{"compound": "SrTaP2O8", "space_group": "C2/m, No. 12", "system": "(001) plane strained biaxially by +1%", "method": "HSE06", "V/N [Å³/atom]": 13.9}
{"compound": "Cs2LiAlCl6", "space_group": "Fm-3m, No. 225", "system": "under an applied pressure of 1 GPa", "method": "WC", "V/N [Å³/atom]": 24.0}
{"compound": "WPd3In2", "space_group": "P4/mmm, No. 123", "method": "HSE06", "single-crystal elastic constant C33 [GPa]": 204.2, "single-crystal elastic constant C44 [GPa]": 81.58, "ν_VRH": 0.355, "longitudinal wave speed cL in a polycrystal [km/s]": 4.415, "S-wave velocity of the polycrystalline material [km/s]": 2.093, "θD from elastic constants [K]": 275.5}
{"compound": "Ta3MoSnP3", "space_group": "Amm2, No. 38", "system": "lattice fixed to that of Ta3MoAsP3", "method": "r2SCAN+D3(BJ)-ATM", "density of states within about 0.2 eV of the Fermi energy [states/eV per atom]": 0.360}